We ran r2SCAN molecular dynamics on the recoil ejection of SiF3 from the surface of (2×1)-reconstructed Si(100) surface with one H per dimer atom, to which 2.5 HF per nm² are then added (kick along the outward normal to the group SiF3 as a whole, which has 1 Si-Si bond to the surface and whose Si lies 0.93 Å below the highest atom, 1.18 nm² cell at 0 K, one trajectory after a recoil of 4.07 eV) and found that its magnetization integrated over the atomic spheres of the SiF3 at 17.8 fs is 0.00 μ_B, its magnetization integrated over the atomic spheres of the SiF3 at 37.3 fs is 0.00 μ_B, its magnetization integrated over the atomic spheres of the SiF3 at 59.8 fs is 0.00 μ_B, its magnetization integrated over the atomic spheres of the SiF3 at 91.3 fs is 0.00 μ_B and its magnetization integrated over the atomic spheres of the SiF3 at 140.8 fs is 0.43 μ_B.